Calculated properties

1. thermal ALD of NiAl on Al-terminated NiAl(100) from Ni(iPr-amd)2, then Al(N(CH3)2)3, then H2, doses: 10 Pa for 2 s then 100 Pa for 10 s then 100 Pa for 10 s, with 5 s purges, iPr-amd: N,N'-diisopropylacetamidinate: a mean-field microkinetic model on RPBE//rev-vdW-DF2 (worse than guessing on published processes) (remark: this model missed its lab check; the model has no sink for the precursor's carbon, so any that stays limits growth; the cycles deposit an excess of the co-reactant's metal, with solid C favoured) net growth per cycle (GPC) of Al at 300 °C 3.9 atoms/nm², net growth per cycle (GPC) of Ni at 300 °C 0.00 atoms/nm², net growth per cycle (GPC) of Al at 400 °C 60 atoms/nm², net growth per cycle (GPC) of Ni at 400 °C 0.00 atoms/nm²
2. thermal ALD of Ni2Al3 on Al-terminated Ni2Al3(10-11) from Ni(dmap)2, then AlCl3, then H2, doses: 10 Pa for 2 s then 100 Pa for 10 s then 100 Pa for 10 s, with 5 s purges, dmap: 1-dimethylamino-2-propoxide: a mean-field microkinetic model on rev-vdW-DF2 (worse than guessing on published processes) (remark: this model missed its lab check; growth from the precursor alone may be false; the precursor already loosens a ligand as it lands; the model has no sink for the precursor's carbon, so any that stays limits growth; saturation is unsure, as dense layers rebuild the surface; unlimited, CVD-like growth from an endless supply of gas, off the film's composition, with solid Al2O3 favoured; not yet steady) net growth per cycle (GPC) of Al at 400 °C 0.057 atoms/nm², net growth per cycle (GPC) of Ni at 400 °C 0.26 atoms/nm²
3. thermal ALD of CuAl on Al/Cu-terminated η2-CuAl(001) (axes b < c < a) from Cu(P(CH3)3)Cp, then Al(N(CH3)2)3, then H2, doses: 10 Pa for 2 s then 100 Pa for 10 s then 100 Pa for 10 s, with 5 s purges: a mean-field microkinetic model on r2SCAN+rVV10//rev-vdW-DF2 (worse than guessing on published processes) (remark: this model missed its lab check; the precursor already loosens a ligand as it lands; the model has no sink for the precursor's carbon, so any that stays limits growth; the cycles deposit an excess of the co-reactant's metal, off the film's composition, with solid C favoured; the amount may depend on the film's assumed reach; the co-reactant alone keeps depositing its own metal) net growth per cycle (GPC) of Al at 300 °C 1200 atoms/nm², net growth per cycle (GPC) of Cu at 300 °C 25 atoms/nm²
4. thermally activated (plasma-free) ALD of Al3Sc on Al3Sc(111) exposing both Al and Sc, half-cycles in the order ScCl3, Al(CH3)3, doses: 10 Pa for 2 s then 100 Pa for 10 s, with 5 s purges: a mean-field microkinetic model on optB88-vdW//rev-vdW-DF2 (worse than guessing on published processes) (remark: this model missed its lab check; saturation is unsure, as dense layers rebuild the surface; no growth of Al3Sc, with solid C favoured; that may be false, as this functional puts deposition too far uphill; the co-reactant alone keeps depositing its own metal; not yet steady) net growth per cycle (GPC) of Al at 400 °C 0.83 atoms/nm²